First-principles data

Within DD-r2SCANH with spin-orbit coupling, Ag2 Cd1 Se4 Si1 (space group I-42m) is found to have a DD-r2SCANH minimum direct gap minus fundamental gap of 0.00 eV.